Computed values

Compound	Symmetry	Case	Functional	Result	experimental value
WHICl	P21/m	-	r2SCAN+U+rVV10	volume 25.1 Å³ per atom	-
P14S6	Cm	-	r2SCAN+D4	net magnetic moment 0.00 μB per atom	-
H3BOF4	Cc	-	DFT (PBE)	net magnetic moment 0.00 μB per atom	-
LiCo4Be2B	I4/mmm	-	DFT (r2SCAN)	net magnetic moment 0.57 μB per atom	-
ScRh2Si	Pnma	-	DFT (PBE)	net magnetic moment 0.00 μB per atom	-
Ta3BAs2	P63/mmc	-	DFT (PBE)	density 12.34 g/cm³; energy above competing phases -3 meV/atom; cohesive energy 6.74 eV/atom; states at Fermi level 0.25 per eV per atom	-
CaMnFe2O6	Amm2	-	r2SCAN+U	density 4.00 g/cm³	-
P2S18	P-1	-	r2SCAN+D4	formation energy -0.04 eV per atom	-
CoF4	P21/c	-	r2SCAN+U fit to orders, Monte Carlo	Néel temperature by the fit to orders 26 K	-
BiSiTe3	P-31m	-	r2SCAN+rVV10	formation energy -0.22 eV per atom	-
Li4EuYbSn2	P4/mmm	-	DFT (r2SCAN)	largest atomic moment 6.88 μB; magnetisation 0.00 T; size of the spin polarisation at Fermi level 0.0 %; lead of parallel spins over the best other order 0.0 meV per magnetic atom	-
V3Mo2O12	P-1	-	DFT (r2SCAN)	volume 12.3 Å³ per atom	-
MnAs2O6	P42/mnm	-	r2SCAN+U	volume 9.9 Å³ per atom	-
Tl3WO3F3	R3	-	r2SCAN+rVV10	net magnetic moment 0.00 μB per atom	-
LiFeO2	P-31m	-	the learned potential PET-OMATPES, at its own relaxed structure and not DFT's	volume in a learned potential, at its own relaxed structure 8.58 Å³ per atom; formation energy in a learned potential, at its own relaxed structures -1.776 eV per atom; energy above rivals in a learned potential, at its own relaxed structures 86 meV per atom	LiFeO2 (cubic, Fm-3m): formation enthalpy -769 kJ/mol (298 K)
Co5H	I4/m	-	DFT (r2SCAN)	calculated band gap 0.00 eV	-
Sm2Rh15	R-3m	-	DFT (PBE)	density 11.20 g/cm³; energy above competing phases 63 meV/atom; states at Fermi level 1.24 per eV per atom	-
KPaF6	Cmme	-	hybrid DFT (HSE06)	calculated band gap 6.45 eV	-
YOs3B2	P6/mmm	-	DFT (PBE)	shear modulus 128 GPa; Young's modulus 330 GPa	-
RbMo3S3	P63/m	-	DFT (PBE)	density 4.75 g/cm³; cohesive energy 4.96 eV/atom	-
Ti2TaCo6Ge3	Immm	-	DFT (r2SCAN)	net magnetic moment 0.58 μB per atom	-
Y4P3	R-3m	-	r2SCAN+rVV10	bulk modulus 70 GPa; shear modulus 43 GPa; Young's modulus 107 GPa	-
LaNi2Pt3	P6/mmm	double counting: fixed, kelvin: 600	PBEsol+DMFT at 600 K with a fixed double counting, paramagnetic	paramagnet's gap by DMFT 0.0 eV; mass enhancement by DMFT 1.3; electronic heat capacity coefficient γ by DMFT, per formula unit 15.6 mJ/(mol K²); paramagnet's largest lasting local moment along one axis by DMFT 0.2 μB; largest instantaneous local moment along one axis by DMFT 1.04 μB	-
Co2Se2BrCl	Pmm2	-	r2SCAN+rVV10	depth of a free layer's highest filled level below the vacuum's 6.27 eV; step in the vacuum level across a free layer 0.42 eV; calculated excess of a free layer's band gap over the crystal's 0.00 eV; net moment of a free layer 0.4 μB per nm²; exfoliation energy 18.1 meV/Å²	-